| formula | symmetry | case | theory | remark | result |
|---|---|---|---|---|---|
| Rb2CdF6 | No. 225 | - | r2SCAN meta-GGA | doubtful: a missing or small moment may come from starting with too little spin, or none | density of states within about 0.2 eV of the Fermi level 0.979 states/eV per atom |
| Pd4AuIn | No. 12 | under 9 GPa pressure | DFT (PBEsol) | - | density of states within about 0.2 eV of the Fermi level 0.459 states/eV per atom |
| 1T-HfTe2 | No. 164 | - | rSCAN | - | density of states within about 0.2 eV of the Fermi level 0.165 states/eV per atom; mean Fermi velocity 3.668 10⁵ m/s |
| ordered PdIn0.5Ga0.5 | No. 123 | - | r2SCAN meta-GGA | doubtful | density of states within about 0.2 eV of the Fermi level 0.383 states/eV per atom; mean Fermi velocity 7.339 10⁵ m/s; Drude plasma energy (along c) 6.743 eV |